DFT results

ordered Ge0.5Si0.5O2 (C2221, #20), In-on-Ge substitution (InGe), sublattice concentration 1/4 by r2SCAN (remark: doubtful: it includes the strain energy of another functional's geometry) => substitution energy E_sub 3.54 eV
GaSe, Ge substituting for Ga in a sheet, 1 in 18 by PBE => substitution energy E_sub 1.57 eV
CdHgSeTe (R3m, #160), As-on-Se substitution (AsSe), sublattice concentration 1/7 by PBE+D3 (remark: doubtful: it includes the strain energy of another functional's geometry) => substitution energy E_sub 1.38 eV
zinc-blende GaP (F-43m), Si substituting for P, 1 in 16 by PET-OMat-S (machine-learned potential) => substitution energy E_sub 1.50 eV
ordered Ge0.2Si0.8 (Cm, #8), In-on-Ge substitution (InGe) (site 2 of 2), sublattice concentration 1/6 by vdW-DF-cx (remark: doubtful: it includes the strain energy of another functional's geometry) => substitution energy E_sub 1.24 eV
InBTeF4 (F-43m, #216), As-on-Te substitution (AsTe), sublattice concentration 1/4 by PBE => substitution energy E_sub 1.43 eV
In3Ga2AlSb6 (P3m1, #156), Mg-on-In substitution (MgIn) (site 3 of 3), sublattice concentration 1/9 by MACE-MPA-0 (machine-learned potential) => substitution energy E_sub -0.24 eV
ordered WS1.5Se0.5 (P-3m1, #164), As-on-Se substitution (AsSe), sublattice concentration 1/6 by r2SCAN+rVV10 => substitution energy E_sub 1.60 eV
GeSi4C (Cm, #8), B-on-C substitution (BC), sublattice concentration 1/6 by PBE => substitution energy E_sub -0.59 eV
HfSiC2 (P3m1, #156), Ga-on-Si substitution (GaSi) (site 1 of 2), sublattice concentration 1/8 by SevenNet-0+D3(BJ) (machine-learned potential) => substitution energy E_sub 2.06 eV
SbFeO3 (R3c), Sn substituting for Sb, 1 in 6 by r2SCAN (remark: doubtful: it includes the strain energy of another functional's geometry) => substitution energy E_sub 0.44 eV
Ga2Al2As3Sb (Pmm2, #25), Se-on-Sb substitution (SeSb), sublattice concentration 1/4 by PBEsol => substitution energy E_sub -0.33 eV
beta-Sn3N4 (P63/m, #176), S-on-N substitution (SN) (site 2 of 2), sublattice concentration 1/16 by optB88-vdW (remark: doubtful: it includes the strain energy of another functional's geometry) => substitution energy E_sub -0.38 eV
Tl3NbSe4 (I-43m, #217), Mo-on-Nb substitution (MoNb), sublattice concentration 1/4 by PBE => substitution energy E_sub 1.89 eV
Sn3GeO8 (Immm), In substituting for Sn (site 2 of 2), 1 in 6 by MACE-MPA-0 (machine-learned potential) => substitution energy E_sub 1.48 eV
InGaAsSb (P3m1, #156), P-on-As substitution (PAs), sublattice concentration 1/9 by LDA => substitution energy E_sub 0.13 eV